bare Si(100) in the p(2×2) buckled-dimer reconstruction, Hf atom (bonded to 4 Cl, and to 2 Si of the surface) of intact adsorbed HfCl4, coverage 0.85 per nm² | r2SCAN ΔSCF on r2SCAN+rVV10 geometries (remark: not checked against measurements; at best metastable, as a reacted form is lower; less sure for a transition metal in a compound) | initial-state contribution to the Hf 4f7/2 core-level shift relative to Hf bonded to 4 Cl in gas-phase HfCl4: 0.38 eV
β-Si3N4(0001) with 6.0 NH2 and 6.0 NH per nm², Hf atom (bonded to 4 F, and to N of the surface) of intact adsorbed HfF4, coverage 0.67 per nm² | r2SCAN ΔSCF on r2SCAN+rVV10 geometries (remark: not checked against measurements; less sure for a transition metal in a compound) | initial-state contribution to the Hf 4f7/2 core-level shift relative to Hf bonded to 4 F in gas-phase HfF4: -1.98 eV
fluorinated monoclinic HfO2(-111), with 18.3 F per nm², surface Hf atom (bonded to 3 O and 3 F, and to N of the adsorbate; 2.2 Å below the adsorbate-free surface's top heavy atom) beside intact adsorbed aniline, coverage 0.76 per nm² | r2SCAN ΔSCF on r2SCAN+rVV10 geometries (remark: its lab check passed, but had no case like this; the surface is metastable, as it has a lower form; a bond of the surface opens; less sure for a transition metal in a compound) | Hf 4f7/2 core-level shift excluding final-state screening, relative to the same line of the substrate: 0.55 eV